At the r²SCAN+U level, a neutral vanadium-site vacancy in Magnéli phase V7O13 (vanadium chemical potential at its upper limit) shows a formation energy of 4.05 eV.
At the r²SCAN+rVV10 level, a neutral Zn vacancy in Sr2AgZn7 (Amm2) (Zn-rich) shows a formation energy of 0.66 eV.
According to r²SCAN, a neutral S-site vacancy in BiSc3S6 (P21/m) (sulfur chemical potential at its upper limit) has a formation energy of 1.81 eV.
At the r²SCAN level, a neutral O-site vacancy in ilmenite-type CoMnO3 (oxygen chemical potential at its upper limit) shows a formation energy of 3.79 eV.
At the r²SCAN+U level, a neutral O vacancy in Mn3Ga2Si3O12 (Ia-3d) (O-rich) shows a formation energy of 5.95 eV.
At the HSE level, a neutral O-site vacancy in Ga4SnO8 (C2/m) (oxygen chemical potential at its upper limit) shows a formation energy of 4.28 eV.
At the r²SCAN level, a neutral O-site vacancy in CaAl2Si6O16 (P1) (oxygen chemical potential at its upper limit) shows a formation energy of 5.32 eV.
According to r²SCAN, a neutral Cu-site vacancy in CuGePS (Pmn21) (copper chemical potential at its upper limit) has a formation energy of 0.63 eV.
At the r²SCAN level, a neutral Zn-site vacancy in CaPd2Zn9 (I41/amd) (zinc chemical potential at its upper limit) shows a formation energy of 1.01 eV.
According to r²SCAN, a neutral Ni vacancy in Zr4Ni3Ir (Pmm2) (Ni-rich) has a formation energy of 1.64 eV.
At the r²SCAN level, a neutral O-site vacancy in double perovskite Sr2CaWO6 (P21/c) (oxygen chemical potential at its upper limit) shows a formation energy of 6.44 eV.
At the r²SCAN+U level, a neutral Cr-site vacancy in NaCrSi2O6 (C2/c) (chromium chemical potential at its upper limit) shows a formation energy of 9.72 eV.
According to r²SCAN, a neutral Cu vacancy in CuHgInTe3 (C2221) (Cu-rich) has a formation energy of 0.21 eV.
At the r²SCAN level, a neutral S-site vacancy in Ba2Zr3S8 (C2/m) (sulfur chemical potential at its upper limit) shows a formation energy of 3.55 eV.
According to r²SCAN, a neutral O-site vacancy in cubic perovskite BaVO3 (oxygen chemical potential at its upper limit) has a formation energy of 3.61 eV.
At the r²SCAN level, a neutral Sn-site vacancy in TiRh2Sn2 (Pmmn) (tin chemical potential at its upper limit) shows a formation energy of 1.59 eV.
At the r²SCAN level, a neutral O-site vacancy in α-copper arsenate (P21/c) (oxygen chemical potential at its upper limit) shows a formation energy of 1.97 eV.
According to r²SCANh, a neutral Se-site vacancy in Na4MgSi2Se6 (C2) (selenium chemical potential at its upper limit) has a formation energy of 2.82 eV.
According to r²SCAN, a neutral O vacancy in Ba2ZnMoO6 (Fm-3m) (O-rich) has a formation energy of 4.72 eV.
At the r²SCAN level, a neutral Ca vacancy in Ca2Pt2Ga (C2/c) (Ca-rich) shows a formation energy of 2.78 eV.
According to r²SCAN, a neutral O-site vacancy in TiVO3 (R-3) (oxygen chemical potential at its upper limit) has a formation energy of 6.17 eV.
At the r²SCAN+rVV10 level, a neutral S vacancy in Pb5Bi2S8 (P-3m1) (S-rich) shows a formation energy of 1.92 eV.
At the r²SCAN level, a neutral O-site vacancy in AgIr2O6 (P-31m) (oxygen chemical potential at its upper limit) shows a formation energy of 2.37 eV.
According to r²SCAN+rVV10, a neutral Ga-site vacancy in chalcopyrite lithium gallium telluride (gallium chemical potential at its upper limit) has a formation energy of 3.19 eV.